Computed values

Q: What does r2SCAN with HSE06 band edges give for V on Zr's site in ZrO2 in P42/nmc (remark: further charges may be stable)?
A: The ZPL position for hole capture by a center of charge 0 is 2.86 eV, the lattice reorganization energy λ (h⁺ capture, initial q = 0) is 1.09 eV, the mean phonon energy of the q → q + 1 hole-capture transition with q = 0 is 68 meV, the Huang–Rhys factor (lower bound) for hole capture in the 0 charge state is 16.1, the classical barrier for nonradiative hole capture in charge state 0 is 0.72 eV and the E$_{em}$ (radiative h⁺ capture, initial charge 0) is 1.77 eV.

Task: estimate the DFT-HSE06 result for trigonal Ba$_{3}$S$_{2}$Te (10$\bar{1}$2) in P$\bar{3}$m1 (Ba3S2Te-terminated, with Ba3S2Te beneath, from the bulk band edges).
Answer: EA 2.12 eV

Task: estimate the RPA+ on HSE06's orbitals result for Sb migration by the interstitial mechanism in ZnSe (zinc-blende, charge +3) (remark: this method missed its lab check).
Answer: migration energy E$_{m}$ for 3D transport 0.35 eV

Task: estimate the r2SCAN+rVV10 result for a random alloy of Pb0.5Mn0.5Se in Fm-3m.
Answer: formation energy per atom -0.72 eV/atom

Q: What does r2SCAN+rVV10 give for CuAsSe2 in Cm?
A: The exfoliation energy is 17.6 meV/Å², the E$_{exf}$ per atom is 75 meV per atom, the exfoliation energy for a more favorable stacking order is 20.9 meV/Å² and the vacuum level shift ΔE$_{vac}$ across the layer is 0.11 eV.

Task: estimate the r2SCAN+rVV10 result for tetragonal BaFMnSb in P4/nmm.
Answer: energy above the convex hull 0.0 meV per atom, cohesive energy E$_{c}$ 4.44 eV/atom, crystal density 5.72 g/cm^3 and formation energy E$_{f}$ calculated with spin–orbit coupling (SOC) -2.101 eV/atom

Q: What does DFT-r2SCAN give for the (110) surface of ZnAl2S4 in No. 82 (terminated by a half-occupied layer of AlS2 over ZnAlS2, from the bulk band edges)?
A: The EA is 3.84 eV.

Task: estimate the r2SCAN+rVV10 with HSE06 band edges result for a Te-on-Se antisite (TeSe) in cubic ordered CdTe$_{0.25}$Se$_{0.75}$ in P$\bar{4}$3m (defect formation energy minimized over growth conditions).
Answer: defect formation energy ΔH$_{D}$,q (q = +2, E$_{F}$ = E$_{V}$) 0.64 eV, defect formation energy ΔH$_{D}$,q (q = +1, E$_{F}$ = E$_{V}$) 0.43 eV and defect formation energy ΔH$_{D}$,q (q = 0, E$_{F}$ = E$_{V}$) 0.03 eV

Q: What does DFT-r2SCAN give for Nb in dilute solid solution in tetragonal MgPPd$_{5}$ in P4/mmm (remark: it replaces Mg; with a chemical potential of -2.03 eV for the replaced atom)?
A: The ΔH$_{sol}$ (elemental solute reference) is -2.34 eV.

Task: estimate the DFT-r2SCAN result for rhombohedral AgAlSe$_{2}$ (01$\bar{1}$8) in R$\bar{3}$m (Se-terminated, with AgAl beneath).
Answer: γ$_{surf}$ 0.32 J/m²

Task: estimate the r2SCAN with HSE06 band edges result for an Al-on-B substitution (AlB) in orthorhombic B$_{14}$CaMg in Imma (crystallographic position 16j, x/a = 0.16, y/b = 0.06, z/c = 0.84).
Answer: (+/0) thermodynamic transition level above the valence band edge 0.47 eV and donor ionization energy (+/0) 1.30 eV

Task: estimate the r2SCAN with HSE06 band edges result for Cu vacancy in Cu8SiSe6 in Pmn21 (site 2a at 0 0.09 0, in the growth that favours it most) (remark: By its imaginary polar vibration the perfect crystal would distort at 0 K, and these numbers are for the undistorted form).
Answer: defect formation energy ΔH$_{D}$,q (q = 0, E$_{F}$ = E$_{V}$) 0.48 eV and defect formation energy ΔH$_{D}$,q (q = -1, E$_{F}$ = E$_{V}$) 0.51 eV